bixbyite In2O3 (Ia-3), Cr on In's site, charge +2, spin 1/2, on the In site with 6 O at a mean 2.19 Å, about C2 symmetry, nucleus: O with 1 Cr at 1.82 Å and 3 In at 2.32 to 2.36 Å, 1.82 Å from the atom with the most spin, mean of 2 alike; HSE06; oxygen-17 hyperfine interaction tensor eigenvalue closest to zero: 8.12 MHz; ¹⁷O A-tensor eigenvalue of intermediate magnitude: 9.55 MHz; largest-magnitude principal value of the ¹⁷O hyperfine tensor: -18.0 MHz; core-polarization contribution to the ¹⁷O isotropic hyperfine coupling constant: 0.89 MHz
H$_2$SO$_5$-mediated oxidation of the SiGe model compound SiH$_2$(GeH$_3$)–H at the Si–H bond in water, 3 extra explicit H2O, preassociated etchant at 1 mol/L, concerted oxidation; PBE0-D3(BJ)/SMD//B3LYP-D4 (remark: this method missed its lab check; B3LYP-D4 and ωB97M-V disagree, so the saddle may be misplaced); Gibbs free energy barrier at 25 °C (largest rise from the reactants or any preceding minimum): 107.6 kJ mol⁻¹; log10 of the reaction rate per bond in 1/s from the Eyring equation at 25 °C with the preassociated etchant complex at 1 M: -6.1
H$_2$* → 2 H* on Al/Ni-terminated NiAl(110) with 4.3 N(CH$_3$)$_2$ per nm² preadsorbed, cell cross-section 0.94 nm^2; harmonic transition-state theory on r2SCAN+rVV10//rev-vdW-DF2 (remark: the same calculation in rev-vdW-DF2 missed its lab check on clean surfaces' barriers; the barrier may be far too high, as the path may not begin at the reactant's lowest pose); log10(k$_f$/s⁻¹) at 200 °C: 10.0; log10(k$_f$/s⁻¹) at 300 °C: 10.0; log10(k$_f$/s⁻¹) at 400 °C: 10.0; base-10 logarithm of the per-site reverse rate constant in s⁻¹ at 300 °C and unit coverages: 3.9
amorphous Ga-Zn oxide (Ga:Zn = 1:2), Zn atom (bonded to 3 O and 1 H; to 4 O without the defect; 1.70 Å from the defect) at interstitial H (charge -1; as H on metal; nearest metals Zn at 1.7 Å, Zn at 1.7 Å, Zn at 2.6 Å, Ga at 2.7 Å and Zn at 2.7 Å); LAK on r2SCAN geometries (remark: such values missed their lab check; a learned potential made the glass; usually not the lowest form at this charge); C_Q(⁶⁷Zn): 19.2 MHz
cubic ZnTe, H in an interstitial position paired with a Cl-on-Te substitution, ground-state structure at each charge state q; HSE06 (remark: the pair may not be bound; not checked against measurements); defect level E(+2/0) − E$_v$, hydrostatic strain with ΔV/V₀ = -1.5%: 0.393 eV; defect level E(+2/0) − E$_v$, hydrostatic strain with ΔV/V₀ = +1.5%: 0.542 eV; (+2/0) transition level above the valence band maximum under -2% biaxial (001) in-plane strain, for the lowest-energy orientation: 0.238 eV; (+2/0) transition level above the valence band maximum under +2% biaxial (001) in-plane strain, for the lowest-energy orientation: 0.435 eV; (+2/0) charge transition level above the VBM at -1% strain under uniaxial stress along [110], most favorable defect orientation: 0.367 eV; (+2/0) charge transition level above the VBM at +1% strain under uniaxial stress along [110], most favorable defect orientation: 0.460 eV
adsorbed Si$_3$H$_8$ reacting with adsorbed Cl to give adsorbed SiH$_3$SiH$_2$SiH$_2$ plus adsorbed HCl on the Si-terminated (111) surface of CoSi$_2$ precovered with 9.0 Cl per nm², cell cross-section 1.12 nm^2; optB88-vdW//rev-vdW-DF2 (remark: not checked against measurements; the surface itself rearranges; the layer rearranges into a higher form than its reference, and a lower one may exist; may include a further rebuilding of the surface); reaction energy with each species adsorbed separately: 0.92 eV
monoclinic HfO2(001) on amorphous SiO2, Si atom (bonded to 4 O at 1.57 to 1.75 Å; 2.6 Å from the defect's centre; 1.1 Å into the amorphous SiO2 from the interface) at an O vacancy (charge +2; 1.9 Å into the amorphous SiO2 from the interface) in a stack; r2SCAN ΔSCF on HSE06 geometries (remark: atoms' shifts narrowly missed their lab check; one small model of the interface; includes a wider rearrangement of the stack; the frozen core made Si's shifts 12% too large in test molecules); Si 2p binding energy shift with respect to the same atom without the defect: 1.30 eV
amorphous ternary oxide containing gallium and zinc in a mole ratio of 1 to 5, Zn atom (bonded to 4 O at 1.95 to 2.08 Å) (the lower in coupling of 2 such), defect-free, melt-quenched sample 5; r²SCAN (remark: such values missed their lab check; a learned potential made the glass); C_Q(⁶⁷Zn): 11.6 MHz; quadrupolar asymmetry parameter η$_Q$: 0.63
a single Ir adatom at a B step (with a triangular microfacet) of Pt(111); transition-state theory on r2SCAN+rVV10 with PBEsol's prefactor (remark: this method missed its lab check on barriers; functionals disagree on its spin; the slab's magnetism may be an artefact); per-path rate constant for interlayer hopping down the step at 25 °C: 3.2 s⁻¹; per-path rate constant for interlayer hopping down the step at 100 °C: 800 s⁻¹; per-path rate constant for interlayer hopping down the step at 250 °C: 430000 s⁻¹; per-path rate constant for interlayer hopping down the step at 400 °C: 1.4e+07 s⁻¹
C$_2$H$_2$ precursor or reactant on an unpassivated monoclinic HfO$_2$($\bar{1}$11) surface, non-dissociative adsorption, θ = 0.76 nm⁻²; r2SCAN+rVV10; E$_{ad}$ (negative values indicate attraction to the surface): -1.22 eV
a-HfO$_2$/a-In$_2$O$_3$ stack, O atom (bonded to 1 Al at 1.84 Å, 1 In at 2.11 Å and 1 Hf at 2.14 Å; bonded to the added Al; 1.4 Å into the amorphous In2O3 from the interface) at Al on In's site with added H (charge +1; 3.5 Å into the amorphous In2O3 from the interface) in a stack; HSE06 ΔSCF (remark: atoms' shifts narrowly missed their lab check; one small model of the interface; includes a wider rearrangement of the stack); O 1s binding energy shift with respect to the same atom without the defect: 0.79 eV
HF attack with H$_3$O⁺ on the Ge-Ge bond of GeH(OH)$_2$-GeH$_3$ in aqueous solution (germanium cluster model), reactants plus 3 explicit H2O, preformed etchant complex conc. 1 M, associative mechanism; PBE0-D3(BJ)/SMD//B3LYP-D4 (remark: this method missed its lab check; in ωB97M-V/SMD it lies below a neighboring minimum, so is no barrier from that side); Gibbs activation energy ΔG‡ of TS1 measured from the separate reactants (2 H transfers with formation of the Ge-F bond, 25 °C): 64.8 kJ mol⁻¹
slab model of the monoclinic ZrO$_2$ (001) surface (P21/c, free-standing, 6 cation layers), 2 × 1 lateral supercell, no passivation, Ta_Zr ×1 and N_O ×1 per 54 Å² cell, dopants in the second cation plane; r2SCAN+rVV10 (remark: not checked against measurements); shortest Ta–N distance: 1.91 Å; mean change in the vectors of bonds distant from the dopant sites: 0.02 Å
4H-SiC (No. 186), Ti-on-Si substitution paired with a P-on-Si substitution, 4H polytype, charge 0, spin 1/2, on the quasi-cubic site of Si and the quasi-cubic site of Si, about C1 symmetry, nucleus: Ti with 4 C at 2.02 to 2.11 Å, part of the defect and with the most spin; PBEsol on HSE06 geometries; spin-up minus spin-down electron count in the atom's Voronoi cell: 0.557 electrons
Mo$_3$Si (No. 223), sulfur trapped by the silicon vacancy, relative to the defect-free crystal, S adjacent to 12 Mo, H$_2$S as S source and H$_2$ as by-product, pure Si as reservoir for the removed Si; RPBE on rescaled r2SCAN geometries (remark: not checked against measurements); solution energy without ZPE correction: 2.93 eV; solution energy including r2SCAN zero-point energy: 2.83 eV
[Ga(H$_2$PO$_4$)$_3$(H$_2$O)$_3$] in water, octahedral, singlet, ligand bound by 3 phosphoryl O, protonated at phosphoryl O ×6; ligand, in any protonation state: phosphate; ωB97M-V/SMD//B3LYP-D4 with no outer waters (remark: a structure keeps a stray imaginary mode); Ga partial atomic charge (IAO): 1.30 e; average net charge per H$_2$PO$_4$ ligand from IAO population analysis: -0.61 e; average IAO charge per water ligand: 0.18 e; max q$_{IAO}$(H): 0.447 e